DFT results

## gas-phase dissociative ionization e⁻ + nBuNH2 → nBu⁺ (rearranged) + NH2 + 2 e⁻, parent molecule: butylamine
ωB97M-V//ωB97X-D3(BJ) results
thermochemical threshold at 0 K: 10.56 eV